[r2SCAN+rVV10] Cs2PuI4Br2 [C2/m]: sizes of spin moments (with spin-orbit coupling, Pu) = 3.92 μB
[r2SCAN+rVV10] C19H15BrO3 [P-1]: electron density of states mass = 5.3 m_e, effective density of conduction states at 300 K = 3.1e+20 per cm³, distance to the next conduction band = 0.11 eV, hole mass = 3.9 m_e, hole density of states mass = 4.0 m_e, effective density of valence states at 300 K = 2e+20 per cm³
[r2SCAN shifted to the HSE06 gap + SOC] FrReF8 [P4/nmm]: refractive index at long wavelengths = 1.66, electronic permittivity = 2.76, refractive index at 589 nm = 1.69, birefringence at long wavelengths = 0.034, birefringence at 589 nm = 0.033, Abbe number = 31
[DFT-r2SCAN] TiMnAl2 [P4/mmm]: states at the Fermi level = 0.58 per eV per atom
[DFT-r2SCAN] Ba3Pd4As4 [Pmmm]: electrons per atom (filled shells, As 4p) = 4.0, band centre from the Fermi level (filled shells, As 4p) = -2.96 eV
[DFT-HSE06] LiUSn2S5 [Cmc21]: calculated band gap = 0.83 eV
[DFT-r2SCAN] Heusler ScCu2Ga [Fm-3m]: shear modulus = 45.9 GPa, Young's modulus = 122 GPa, Poisson ratio = 0.33, density = 6.97 g/cm³, hydrostatic bulk modulus = 119 GPa, universal anisotropy index = 1.3
[r2SCAN+rVV10] Na5P3O10·6H2O [P-1]: volume = 10.2 Å³/atom
[DFT-r2SCAN] TaV3Ga2C2 [P3m1]: elastic constant (C11) = 343 GPa, elastic constant (C12) = 93.9 GPa, elastic constant (C13) = 131 GPa, elastic constant (C33) = 318 GPa, elastic constant (C44) = 150 GPa, elastic constant (C14) = -3.7 GPa
[DFT-r2SCAN] Y2AuSe [Cmcm]: colour CIELAB (L*) = 73, colour CIELAB (a*) = -2, colour CIELAB (b*) = 25, colour CIELAB (C*) = 25
[r2SCAN+U+rVV10] K3Mn2Br5Cl2 [I4/mmm]: mean Bader basin volume (K) = 23.3 Å³, mean Bader basin volume (Mn) = 11.6 Å³, mean Bader basin volume (Br) = 36.0 Å³, mean Bader basin volume (Cl) = 39.2 Å³
[DFT-r2SCAN] LaNi2BiAs [P4/nmm]: resistivity times mean free path along worst axis = 44.9 ×10⁻¹⁶ Ω m²
[r2SCAN+U] CsHgUBr6 [P-31c]: calculated band gap = 0.95 eV
[DFT-r2SCAN] BaPt4Ge [C2/m]: states at the Fermi level = 0.33 per eV per atom
[DFT-r2SCAN] Ti3MoAu [Cmcm]: mean Bader charge (Ti) = 0.95 e, mean Bader charge (Mo) = -0.93 e, mean Bader charge (Au) = -1.93 e
[r2SCAN+rVV10] Cs2BaU2Se7 [I4/mmm]: energy above hull = 21 meV/atom, cohesive energy = 4.50 eV/atom, density = 5.65 g/cm³, formation energy with spin-orbit coupling = -1.626 eV/atom
[DFT-r2SCAN] palmierite-type Sr3V2O8: bulk modulus = 91 GPa
[r2SCAN+rVV10] Rb2Cu2PdBr6 [C2/m]: distance to the next valence band = 0.03 eV
[DFT-r2SCAN] Hg2GeSiP4 [I-4]: mean Bader basin volume (Hg) = 24.8 Å³, mean Bader basin volume (Ge) = 16.7 Å³, mean Bader basin volume (Si) = 9.1 Å³, mean Bader basin volume (P) = 24.7 Å³
[r2SCAN+rVV10] Eu2TeI2 [R-3m]: energy of formation = -1.89 eV/atom
[DFT-r2SCAN] melilite-type Y2Be2SiO7: bulk modulus = 173 GPa
[DFT-r2SCAN] Zr3Ni2Ga6 [Pmmn]: resistivity times mean free path along worst axis = 47.2 ×10⁻¹⁶ Ω m²
[r2SCAN+U] Mg6NiFeO8 [Pmmm]: largest spin moment within a sphere = 3.40 μB
[DFT-HSE06] Sr2SnVO6 [P21/c]: calculated least direct gap = 2.80 eV, calculated band gap with spin-orbit coupling = 2.77 eV
[DFT-r2SCAN] TlHgRu2O8 [C2/m]: energy of formation = -0.74 eV/atom
[r2SCAN+U] Rb3Ce(PO4)2 [P-3m1]: other spins edge below the valence band top = 2.33 eV, other spins edge above the conduction band bottom = 0.80 eV
[r2SCAN+U] Cu2CmO4 [I41/a]: sizes of spin moments (with spin-orbit coupling, Cm) = 6.23 μB
[DFT-r2SCAN] NbAgGa2 [P4/mmm]: mean Bader basin volume (Nb) = 15.6 Å³, mean Bader basin volume (Ag) = 17.8 Å³, mean Bader basin volume (Ga) = 15.6 Å³
[DFT-r2SCAN] Ag2GaAl4 [R-3m]: interband ε2 (3 eV) = 12, interband ε2 (5 eV) = 2.4
[DFT-r2SCAN] Pt2O3 [Cmmm]: interband ε2 (0.5 eV) = 19, interband ε2 (0.75 eV) = 10, interband ε2 (1 eV) = 14, interband ε2 (1.25 eV) = 9.2, interband ε2 (1.5 eV) = 10, interband ε2 (2 eV) = 15
[r2SCAN+rVV10] CeNCl [R-3m]: electron density of states mass = 21 m_e, effective density of conduction states at 300 K = 2.4e+21 per cm³, distance to the next conduction band = 0.07 eV, hole mass = 1.5 m_e, hole density of states mass = 4.4 m_e, effective density of valence states at 300 K = 2.3e+20 per cm³
[r2SCAN+rVV10] BaRuSnP [P4/nmm]: mean Bader basin volume (Ba) = 28.2 Å³, mean Bader basin volume (Ru) = 17.1 Å³, mean Bader basin volume (Sn) = 33.8 Å³, mean Bader basin volume (P) = 21.6 Å³